Calculated properties

Q: What does ωB97M-V/SMD//B3LYP-D4 with 12 explicit outer waters give for the neutral complex [Cu(CH$_{2}$N$_{5}$)(OH)(H$_{2}$O)$_{3}$] in water (square pyramidal, doublet, ligand bound by 1 ring N; ligand, in any protonation state: 5-aminotetrazolate)?
A: The Σq_IAO(outer H2O) is -0.10 e.

Q: What does ωB97M-V/SMD//B3LYP-D4 with 12 explicit outer waters give for the neutral complex [Sn(NO$_{3}$)(OH)$_{3}$(H$_{2}$O)$_{2}$] in water (octahedral, singlet, ligand bound by 1 O; ligand, in any protonation state: nitrate)?
A: The Σq_IAO(outer H2O) is 0.09 e.

Task: estimate the ωB97M-V/SMD//B3LYP-D4 with 12 explicit outer waters result for [Pd(NH$_{2}$OH)(OH)(H$_{2}$O)$_{2}$]+ (solvent: water) (square planar, singlet, ligand bound by 1 amine N, protonated at O on N; ligand, in any protonation state: hydroxylamine).
Answer: Σq_IAO(outer H2O) 0.29 e

Q: What does ωB97M-V/SMD//B3LYP-D4 with 12 explicit outer waters give for aqueous [Fe(NH3)3(OH)(H2O)2]²⁺ (octahedral, sextet)?
A: The Σq_IAO(outer H2O) is 0.28 e.